compound & system & method & remark & ¹⁷O C_Q [MHz] \\
\hline
amorphous InGaZnO$_4$ quenched at 270 K/ps & O atom (bonded to 2 In and 2 Zn at 1.91 to 2.34 Å), defect-free, quenched sample 5 & r²SCAN with semicore states & such values missed their lab check; a learned potential made the glass & 3.73 \\